cubic boron nitride (BN) in #216, Cu-for-B substitution, Q = 0, S = 1, pseudo-C2v symmetry by HSE06 -> sum of B atomic spin populations 0.01 electrons, sum of Cu atomic spin populations 0.81 electrons, sum of N atomic spin populations 1.19 electrons
4H-carborundum, Be_Si-Sc_Si associate, 4H polytype, charge -2, spin 1/2, on the hexagonal site of Si and the quasi-cubic site of Si, about Cs symmetry, nucleus: Sc with 5 C at 2.10 to 2.79 Å, part of the defect, 2.11 Å from the atom with the most spin by r2SCAN on HSE06 geometries (remark: transition-metal guests' couplings missed their lab check) -> scandium-45 isotropic hyperfine constant 107 MHz, ⁴⁵Sc dipolar hyperfine coupling constant T (A_∥ = a_iso + 2T) 31.9 MHz
non-crystalline WO3, reaction W-O + NH3 → W-NH2 + H-O of one molecule with one W-O bond, at one 1.94 Å bond picked for a low transition state, with the attacked W bonded to 5 O, and the leaving O to 2 W at an angle of 105° to the bond by rev-vdW-DF2 on r2SCAN+rVV10 geometries (remark: barely checked against measurements; a learned potential made the glass; other bonds change too; its cells are open ones, with large voids; probably about 0.2 eV too low, to judge by coupled cluster on molecules; the search is unsure in glasses with a metal) -> E_act with respect to the molecule's most favorable state next to the bond 1.08 eV
the gas-phase dissociation Ru(CO)3(NH3) → Ru(CO)3 + NH3 by CCSD(T)//ωB97X-D3(BJ) (remark: not checked against measurements; some of this molecule's thresholds have a large triples correction) -> bond dissociation energy at 0 K 1.50 eV
otherwise clean InAs(110) surface, reaction Cl* + H* → HCl(g) (recombinative desorption) at two top atoms that face each other across a trough (In-Cl and As-H), 1.57 nm² cell by HSE06-D3(BJ)//r2SCAN+rVV10 (remark: not checked against measurements) -> reaction energy including product desorption 1.06 eV, ΔE_rxn (adsorbed products, before desorption) 0.48 eV, desorption energy of the volatile product 0.57 eV
amorphous In-Ga-Zn oxide (In:Ga:Zn = 1:1:2), Zn atom (with a share of the trapped electrons; neighbours O at 1.91, 1.95 and 2.02 Å; nearest metal In at 2.60 Å; 2.06 Å from the defect) at an O vacancy with one H 3.1 Å away (charge -1; as H on metal; the missing O was bonded to 2 Ga and 1 Zn; the metals nearest to the vacant site are In at 1.8 Å, Zn at 2.1 Å, Ga at 2.7 Å, In at 3.0 Å and Ga at 3.1 Å) by LAK on r2SCAN geometries (remark: such values missed their lab check; a learned potential made the glass; it may ionize in a larger cell; metals trap two of the electrons, and in HSE06 such forms are almost never as stable as charge +1) -> C_Q(⁶⁷Zn) 23.7 MHz, asymmetry parameter of the nuclear quadrupole interaction 0.36
bare Pd(111), ordered monolayer of the amine C10H6F17N (R-NH2 → RNH2*, R = 1H,1H,2H,2H-perfluorodecyl), 3.05 molecules per nm², 1 per cell by rev-vdW-DF2 (remark: this kind of calculation missed its lab check; r2SCAN+rVV10's magnetism here may be an artefact) -> height of the monolayer's topmost atom above that of the uncoated surface, excluding hydrogen atoms 12.1 Å
amorphous SiO2 with 4.1 F/nm², ligand transfer F* + B(CH3)3 → CH3* + BF(CH3)2, which hands CH3 to a top Si atom (originally bonded to 3 O and 1 F), 1.45 nm² cell by rev-vdW-DF2//r2SCAN+rVV10 (remark: not checked against measurements; one patch of a glass that a learned potential made; the surface is metastable, as it has a lower form) -> E_ads of the reactant prior to reaction (more negative = stronger binding) -0.39 eV, ΔE_r from isolated reactants to desorbed products -0.24 eV, reaction energy from the separated reactants to the adsorbed products, before desorption -0.56 eV, energy to desorb the gaseous product 0.32 eV
pristine wurtzite ZnO(10-10), reaction Hf(NMe2)4 → Hf(NMe2)3* + NMe2* (dissociative adsorption), 1.34 nm² cell by HSE06-D3(BJ)//r2SCAN+rVV10 (remark: r2SCAN+rVV10 missed its lab check on barriers; a higher saddle may lie on the way; crowded by its periodic images; the saddle covers only a later part of the step; the saddle covers only part of the step) -> activation energy for the back reaction 0.11 eV
dissociation of adsorbed WBr5 into adsorbed WBr4 and Br on Cl-covered, Si-terminated tetragonal WSi2(112) (6.4 Cl nm⁻²), 1.24 nm² cell by RPBE//rev-vdW-DF2 (remark: the surface itself rearranges; the layer rearranges into a higher form than its reference, and a lower one may exist; the layer has a lower arrangement that the search missed; may include a further rebuilding of the surface; the reactant is unbound in this method, so this means little) -> activation energy (E_a) relative to the adsorbed reactant state 0.02 eV
hydroxylated monoclinic HfO2(001), with 7.6 bridging OH per nm², C atom (bonded to O and 2 C; one of 2 alike) of intact adsorbed acetylacetone (enol), coverage 0.95 per nm² by r2SCAN on r2SCAN+rVV10 geometries (remark: at best metastable, as a reacted form is lower) -> atoms-in-molecules (AIM) charge on C in the ground state 0.79 e, range (max − min) of C 1s shifts over like atoms in the initial-state approximation 0.09 eV
polar orthorhombic (Pca21) ZrO2 with Ca on 6.25% of the cation sites and Ta on 12.5% of the cation sites, stress-free, one quasi-random Zr26Ta4Ca2O64 cell, uniform polarization reversal with the polar and spacer layers swapping roles by r²SCAN (remark: the same calculation in r2SCAN+rVV10 missed its lab check; the saddle didn't fully converge; another path to the same state is lower; real films switch at far lower fields) -> forward intrinsic coercive field (maximum-slope estimate from the switching path) 6.7 MV/cm, backward intrinsic coercive field (maximum-slope estimate from the switching path) 7.6 MV/cm